Formula	Space group	System	Functional	Remark	Result
α-cristobalite SiO2(101) surface with 4.9 single silanol groups per nm²	-	C atom (in C12H33N4Ti; bonded to 2 H, N and C; C-N 1.49 Å, C-C 1.52 Å) of reacted Ti(NEtMe)4 (turned into C12H33N4Ti (with H from the slab, on O)), coverage 0.61 per nm²	r²SCAN ΔSCF on r²SCAN+rVV10 geometries	not checked against measurements; other products may be lower	core-level C 1s binding-energy shift (relative to C bonded to 2 H, N and C in gaseous Ti(NEtMe)4) 0.58 eV; initial-state part of the C 1s shift (relative to C bonded to 2 H, N and C in gaseous Ti(NEtMe)4) 1.12 eV; final-state (screening) part of the C 1s shift (relative to C bonded to 2 H, N and C in gaseous Ti(NEtMe)4) -0.54 eV
the aqueous equilibrium [VO2(H2O)4]⁺ + Cl⁻ + H⁺ ⇌ [VOCl(OH)(H2O)3]⁺ + H2O	-	-	r²SCAN-D4/SMD//B3LYP-D4 with 12 explicit outer waters	not checked against measurements, and ωB97M-V/SMD's mean absolute error on binding constants is 1.8 log units	base-10 logarithm of the equilibrium constant at 25 °C -5.9
monoclinic Ga2O3	-	complex formed by a missing O atom and H in an interstitial position, on the O site with 3 Ga neighbours at a mean 1.91 Å, net spin 1 μB at charge +2 and 0 μB at charge +1, in a metastable form at charge +1	r²SCAN	one charge is never the lowest (negative U); the pair isn't bound at some charges; such energies were too low in their lab check	vertical PL energy, conduction band electron captured by the defect at q = +2 0.60 eV; vertical photoionisation energy for electron release from charge state +1 2.90 eV
Mo(C2H5)I3* fragmentation step giving MoI3* + C2H5* on an Mo(110) slab	-	-	harmonic transition-state theory on rev-vdW-DF2	this method missed its lab check on barriers; the barrier may be too low, as DFT didn't follow the whole path	log10 of the rate constant of the forward reaction in s⁻¹ at 200 °C 9.6; log10 of the rate constant of the forward reaction in s⁻¹ at 300 °C 10.2; log10 of the rate constant of the forward reaction in s⁻¹ at 400 °C 10.5
a-HfO2 with OH coverage of 6.7 nm⁻²	-	O atom (bonded to C, and to 2 Hf of the surface) of intact adsorbed butanal, coverage 0.84 per nm²	r²SCAN+rVV10	one small patch, and a learned potential made the glass; a bond of the surface opens	O-C bond distance 1.39 angstrom; length of the shortest bond from oxygen to surface hafnium 2.16 angstrom; largest O(adsorbate)–Hf(surface) bond distance 2.30 angstrom; height z (z = 0 at the top heavy atom of the adsorbate-free surface) -1.8 angstrom
attack of water that breaks the Ge–Ge bond of the SiGe cluster model Ge(SiH3)2(OH)-GeH3 in the aqueous phase	-	3 further explicit waters, in pure water, associative path	LC-ωPBE-D3(BJ)/SMD//B3LYP-D4	this method missed its lab check; the change with temperature is unreliable; ωB97M-V's barriers for Ge and SiGe are far above those from measured etch rates	common logarithm of the transition-state theory (TST) rate per bond per second in pure water at 80 °C -12.0; common logarithm of the transition-state theory (TST) rate per bond per second in pure water at 160 °C -9.0
amorphous gallium-zinc oxide (2:1 Ga:Zn)	-	Ga atom (neighbours O at 1.83, 1.83, 1.84 and 1.88 Å; nearest metal Zn at 2.84 Å; 1.45 Å from the defect) at an O vacancy (charge +1; the missing O was bonded to 3 Ga; nearest metals Ga at 1.5 Å, Ga at 2.2 Å, Ga at 2.6 Å, Zn at 3.3 Å and Ga at 3.3 Å)	LAK on r²SCAN geometries	a learned potential made the glass; this form is never the stable one in HSE06	s contribution to the local spin moment in the PAW sphere 0.003 electrons; p spin population ρ_p inside the atom's PAW sphere 0.005 electrons; atomic d spin population ρ_d within the PAW radius 0.002 electrons
Cu	No. 225	substitutional Zr	PBEsol	this method missed its lab check	trace of the relaxation volume tensor 11.2 Å³; strain derivative of the formation energy under tensile biaxial strain in the (111) plane -150 meV/%; strain coefficient of the formation energy for uniaxial stress along [100], tension positive -20 meV/%
the gas-phase dissociative ionization e⁻ + MoCl4(PMe3) → MoCl3(PMe3)⁺ + Cl + 2 e⁻	-	-	ωB97M-V//ωB97X-D3(BJ)	not checked against measurements	reaction threshold energy from thermochemistry at 0 K 9.95 eV
Co(CH3N(CH3)CH2CHN(CH3)CH3) adsorbed on Si-terminated CoSi2(111)	-	-	r²SCAN+rVV10//rev-vdW-DF2	the same calculation in rev-vdW-DF2 missed its lab check	reaction energy to form it from solid cobalt and gaseous CH4, NH3 and H2 4.71 eV
CrB-type SiY	-	r2SCAN structure, axes c < a < b	r²SCAN	-	resistivity–mean free path product for transport along a, constant-λ approximation 58.8 ×10⁻¹⁶ Ω m²; ρλ along the b axis at constant λ 33.4 ×10⁻¹⁶ Ω m²; ρ₀λ product along c (constant mean free path approximation) 8.20 ×10⁻¹⁶ Ω m²; product of bulk resistivity and electron mean free path ρ_0λ (constant λ, conductivity averaged over directions) 17.8 ×10⁻¹⁶ Ω m²
layered hexagonal (held flat) GaN with Sc on 8.33% of the cation sites	-	stress-free, one quasi-random Ga44Sc4N48 cell	LDA	-	a-axis lattice constant 3.316 angstrom; lattice parameter c 4.616 angstrom
beta-N4Si3	-	Si-site P, charge 0, spin 1/2, about C1 symmetry, nucleus: N with 1 P at 1.67 Å and 2 Si at 1.74 to 1.76 Å, 1.67 Å from the atom with the most spin	HSE06	this charge is never the stable one	¹⁴N principal hyperfine coupling constant (smallest in magnitude) 60.9 MHz; intermediate-magnitude principal value of the ¹⁴N hyperfine tensor 61.4 MHz; A(¹⁴N) principal value (largest in magnitude) 71.2 MHz; core polarisation term of the ¹⁴N isotropic HFCC -1.75 MHz
amorphous oxide with a metal composition of In:Ga:Zn = 4:2:3	-	O atom (bonded to 2 In and 1 Ga; 2.79 Å from the defect) at an O vacancy holding two H (charge +2; as one H on metal and a hydroxyl; the missing O was bonded to 4 In; nearest metals In at 2.1 Å, In at 2.3 Å, In at 2.6 Å, In at 2.6 Å and In at 3.3 Å)	LAK on r²SCAN geometries	such values missed their lab check; a learned potential made the glass	¹⁷O C_Q 4.74 MHz
solid ZnO	P63mc	etch reaction ZnO(s) + 2 HCl(g) + 2 CO(g) → ZnCl2(CO)2(g) + H2O(g)	r²SCAN+rVV10	-	ΔE_overall per atom removed -0.40 eV
bare anatase TiO2(101)	-	Cl atom (in Cl3Hf; bonded to Hf) of the adsorbed product of the step HfCl4 → HfCl3* + Cl*, coverage 0.86 per nm²	r²SCAN ΔSCF on r²SCAN+rVV10 geometries	not checked against measurements; the product may have lower forms	E_B(Cl 2p3/2) − E_B(Cl 2p3/2, Cl bonded to Hf in HfCl4 gas) -2.39 eV; initial-state contribution to the Cl 2p3/2 core-level shift relative to Cl bonded to Hf in gas-phase HfCl4 -1.11 eV; final-state contribution to the Cl 2p3/2 core-level shift relative to Cl bonded to Hf in gas-phase HfCl4 -1.28 eV
aqueous-phase scission of the germanium–oxygen bond in Ge(OH)F2-OGe(OH)3 (a molecular model for GeO2) by the OH⁻ ion	-	3 further explicit waters, etchant at 1 mol/L, associative path	PBE0-D3(BJ)/SMD//B3LYP-D4	this method missed its lab check	free energy at 25 °C of the 5th transition state, with 2 H transfers, taking the separated reactants as zero -39.8 kJ/mol; relative free energy ΔG of the adduct IM5 at 25 °C (separated reactants taken as zero) -57.3 kJ/mol; free energy of the sixth transition state (Ge-O bond breaking) relative to the isolated reactants at 25 °C -56.6 kJ/mol; free energy of the product complex with respect to the isolated reactants at 25 °C -92.0 kJ/mol
reaction Ru(acac)2(CO)2* → Ru(acac)2(CO)* + CO* on Al-terminated RuAl(100) precovered with 1.9 acac per nm²	-	1.61 nm² cell, acac: acetylacetonate	RPBE//rev-vdW-DF2	the barrier may be too high, as the path starts above the reactants' lowest state; the saddle has no imaginary mode on a rigid slab; the reactant is unbound in this method, so this means little	barrier height from the adsorbed reactant to the transition state 1.22 eV
Cu(iPr-amd) adsorbed on Al-terminated θ-CuAl2(001) precovered with 3.8 CH3 per nm²	-	1.83 nm² cell, iPr-amd: N,N'-diisopropylacetamidinate	RPBE//rev-vdW-DF2	the same calculation in rev-vdW-DF2 missed its lab check on clean surfaces; the surface itself rearranges; the layer rearranges into a lower form than its reference; the search may have missed a lower arrangement of the layer	adsorbate binding energy (negative = attractive) -2.46 eV; shift in adsorption energy vs. the clean surface (positive if weaker) 0.41 eV
the gas-phase dissociative electron attachment e⁻ + InCl2(dmp) → InCl(dmp)⁻ + Cl	-	dmp: 3-dimethylaminopropyl	PBE0-D3(BJ)//ωB97X-D3(BJ)	not checked against measurements	reaction threshold energy from thermochemistry at 0 K 2.59 eV
gaseous B(NH3)⁻	-	singlet, in loosely held pieces, anion of: ammineboron	ωB97X-D3(BJ)	-	zero-point vibrational energy 0.702 eV; min. harmonic vib. freq. 37 cm⁻¹; highest harmonic frequency 4248 cm⁻¹
Ag–Cs pair (neutral atoms, isolated)	-	lowest electronic state found, relative to the separate atoms	scalar-relativistic Hartree-Fock	not checked against measurements	E_int at R = 0.35 Å 9415.7 eV; E_int at R = 0.4 Å 6564.0 eV; E_int at R = 0.45 Å 4761.7 eV; E_int at R = 0.5 Å 3532.9 eV; E_int at R = 0.6 Å 2000.8 eV; E_int at R = 0.7 Å 1172.3 eV
NSi2H6⁺ (rearranged structure) + GaCl2⁻ ion-pair channel of electron collisions with GaCl2(NSi2H6) in the gas phase	-	-	B2GP-PLYP-D3(BJ)//ωB97X-D3(BJ)	not checked against measurements	reaction threshold energy from thermochemistry at 0 K 6.73 eV
CHCCCHCHC(ads) on IrAl(110) with Al/Ir termination	-	-	RPBE//rev-vdW-DF2	the same calculation in rev-vdW-DF2 missed its lab check	E_form using CH4 gas and H2 gas as references 9.79 eV